- B2 RuAl (Pm-3m): r²SCAN mean density of states in a window of roughly ±0.2 eV centred on EF 0.749 states/eV per atom, Fermi velocity averaged over the Fermi surface 5.861 10⁵ m/s
- Ag5 Cu2 In3 (Pm, monoclinic), at 1.5 GPa: r²SCAN mean density of states in a window of roughly ±0.2 eV centred on EF 0.299 states/eV per atom
- HfNb2N3 (I4/mmm), +2% uniaxial strain along [001]: WC mean density of states in a window of roughly ±0.2 eV centred on EF 0.363 states/eV per atom
- Au1 B2 Co1 Er1 (I-4m2, tetragonal): GGA-PBE mean density of states in a window of roughly ±0.2 eV centred on EF 3.277 states/eV per atom, spin polarisation of the electronic states near the Fermi level -82.55 %, highest spin magnetic moment among all atomic sites 2.579 μ_B